Computed values

r2SCAN meta-GGA gives MgIr2In [Fm-3m] a lattice constant a of 6.314 Å, a density of 13.81 g/cm³, a mean distance to the nearest neighbour of 2.734 Å and a shortest distance between two atoms of 2.734 Å.
HSE06 hybrid DFT gives a neutral Pt vacancy (4-fold site) in La2Pt3NiSi4 [P-4m2] (30-atom cell, from the pure elements) (remark: doubtful: it includes the strain energy of another functional's geometry) a formation energy of 2.96 eV.
HSE06 hybrid DFT gives Mg5La2Y [I4/mmm] a calculated band gap of 0.00 eV.
r2SCAN meta-GGA predicts that W2Mo2CrC5 [Amm2] has a lattice constant a of 2.795 Å, a lattice constant b of 2.880 Å and a lattice constant c of 24.81 Å.
r2SCAN+SOC predicts that the (11-20) facet of NiAs-type IrSb (12.0 Å film) has a work function of 4.95 eV.
HSE06 hybrid DFT gives SrAgTeF [P4/nmm] a volume of 22.9 Å³ per atom.
mBEEF gives the (110) facet of Ti2V2Ir [I4/mmm] (8.6 Å film) a density of states within about 0.2 eV of the Fermi level of 0.954 states/eV per atom.
r2SCAN meta-GGA gives a neutral molybdenum vacancy (site 3 of 4) in TaW5Mo3 [P-1] (36-atom cell) a density of states within about 0.4 eV of the Fermi level of 0.487 states/eV per atom.
HSE06 hybrid DFT predicts that the (100) facet of AuAg4In [Cmmm] (6.1 Å film) (remark: doubtful) has a density of states within about 0.2 eV of the Fermi level of 0.244 states/eV per atom.
r2SCAN meta-GGA gives a neutral H interstitial in Au2AgCuIn2 [P-4m2] (24-atom cell, from the pure elements) a formation energy of 0.89 eV.
HSEsol predicts that GaAl4PAs4 [Imm2] has a calculated smallest direct gap of 2.121 eV.
r2SCAN+D3(BJ)-ATM predicts that a germanium dopant on a gallium site (site 2 of 4) in ordered GaP0.125As0.875 [R3] (1 in 16) (remark: doubtful) has a net spin moment of the cell of 0.926 μB.